{"formula": "gaseous CoCl2(CO)", "xc": "ωB97M(2)//PBE0-D3(BJ)", "remark": "a ground state's spin is unsure", "broken-symmetry doublet–quartet energy difference, E(BS doublet) − E(quartet) [kJ mol⁻¹]": -4.5}
{"formula": "gaseous RuHBr2", "xc": "r²SCAN-D4//PBE0-D3(BJ)", "broken-symmetry doublet–quartet energy difference, E(BS doublet) − E(quartet) [kJ mol⁻¹]": 49.2}
{"formula": "gaseous MoOF", "xc": "ωB97M(2)//PBE0-D3(BJ)", "energy of the broken-symmetry doublet relative to the quartet [kJ/mol]": 53.5}
{"formula": "gaseous RuCl", "xc": "ωB97M(2)//PBE0-D3(BJ)", "remark": "spin-orbit coupling is treated only roughly", "broken-symmetry doublet–quartet energy difference, E(BS doublet) − E(quartet) [kJ mol⁻¹]": 64.7}
{"formula": "gaseous IrCl2", "xc": "ωB97M-V//PBE0-D3(BJ)", "remark": "spin-orbit coupling is treated only roughly", "broken-symmetry doublet–quartet energy difference, E(BS doublet) − E(quartet) [kJ mol⁻¹]": 55.7}
{"formula": "gaseous Ti(NMe2)", "xc": "r²SCAN-D4//PBE0-D3(BJ)", "broken-symmetry doublet–quartet energy difference, E(BS doublet) − E(quartet) [kJ mol⁻¹]": 40.7}
{"formula": "gaseous RhF4", "xc": "ωB97M-V//PBE0-D3(BJ)", "energy of the broken-symmetry doublet relative to the quartet [kJ/mol]": 58.8}
{"formula": "gaseous Mo(acac)3", "case": "acac: acetylacetonate", "xc": "r²SCAN-D4//PBE0-D3(BJ)", "energy of the broken-symmetry doublet relative to the quartet [kJ/mol]": 50.7}